First-principles data

| Crystal | Space group | Case | Functional | Result |
|---|---|---|---|---|
| CdAl4Sb4Te | No. 160 | - | r2SCAN meta-GGA | net magnetization 0.00 Bohr magnetons per atom |
| YIrO4 | No. 13 | - | r2SCAN meta-GGA | net magnetization 0.00 Bohr magnetons per atom |
| In8SbAs7 | No. 216 | - | r2SCAN meta-GGA | density ρ 5.53 g/cm3; ΔE vs. competing phases 13 meV per atom; cohesive energy E_c 2.97 eV/atom |
| Na2LaCu2Te4 | No. 12 | no spin | r2SCAN+rVV10 | cell volume per atom 28.4 A^3/atom |